DFT results

Within r²SCAN, the (110) surface of TiTaSi4 (F222) (8.3 Å film) is found to have a work function of 4.2 eV.
The Zr$_\text{Fe}$ defect in a sheet of FeCl$_{3}$ (substituted fraction x = 1/8) was studied in LAK (remark: doubtful: the moment doesn't fit the electron count, so bands are partly filled on this k-mesh), where its calculated widest gap near the Fermi level equals 1.684 eV and its calculated gap between filled and empty levels equals 0.000 eV.